HSE03 run on hexagonal ScZrSnC(11-20) slab (P-6m2, hexagonal), 6.7 Å film finished: N(E) within ~0.2 eV of EF = 0.493 states/eV per atom
HSE06 hybrid DFT run on orthorhombic La2NiSn4 (Amm2, orthorhombic) finished: N(E) within ~0.2 eV of EF = 0.355 states/eV per atom